[r2SCAN] NiLa2 (C2/m): shear modulus = 12 GPa, Young's modulus = 32 GPa
[r2SCAN+rVV10] GaAlSbAs (R3m): shear modulus = 37 GPa, Young's modulus = 93 GPa
[r2SCAN] Ni12Mn3Mo (Im-3m): shear modulus = 102 GPa, Young's modulus = 261 GPa
[r2SCAN] Ir8TaAs23 (Pm): shear modulus = 88 GPa, Young's modulus = 219 GPa
[r2SCAN+rVV10] Nd3SbTe2 (Immm): shear modulus = 31 GPa, Young's modulus = 80 GPa
[r2SCAN] Mo7W24Ge (Fm-3m): shear modulus = 147 GPa, Young's modulus = 381 GPa
[r2SCAN] HgCd2O3 (C2/m): shear modulus = 20 GPa, Young's modulus = 55 GPa
[r2SCAN] Fe3Co4Ge2 (P-3m1): shear modulus = 93 GPa, Young's modulus = 239 GPa
[r2SCAN+rVV10] MgMoB4 (P6/mmm): shear modulus = 193 GPa, Young's modulus = 447 GPa
[r2SCAN+rVV10] tetragonal ZrO2: shear modulus = 79 GPa, Young's modulus = 208 GPa; vs experiment: Young's modulus 207 GPa (tetragonal, ceramic); ZrO2 (monoclinic, P21/c): shear modulus 97 GPa (polycrystal, extrapolated to zero porosity)
[r2SCAN] Fe3Co4Al (P4/mmm): shear modulus = 122 GPa, Young's modulus = 305 GPa
[r2SCAN+rVV10] Bi2Au2Ca3 (Immm): shear modulus = 12 GPa, Young's modulus = 32 GPa
[PBEsol] GaCaN (P4/nmm): shear modulus = 58 GPa, Young's modulus = 141 GPa
[r2SCAN+U] Fe2Ca3Si4O14 (P21/c): shear modulus = 43 GPa, Young's modulus = 111 GPa
[r2SCAN] InNi4Sb (P-6m2): shear modulus = 38 GPa, Young's modulus = 105 GPa
[r2SCAN] Ti4InN (C2/m): shear modulus = 58 GPa, Young's modulus = 151 GPa